First-principles data

| Crystal | Space group | Functional | Result |
|---|---|---|---|
| FeNb4Si3 | No. 140 | DFT (r2SCAN) | site moments (Fe) 2.64 μB |
| Au2Pd3Cr | No. 65 | DFT (r2SCAN) | sizes of spin moments (with spin-orbit coupling, Cr) 3.31 μB |